According to HSE06, orthorhombic Sb$_2$O$_5$ (Fdd2) ((001) plane strained biaxially by -1%) has a theoretical smallest direct gap of 2.960 eV.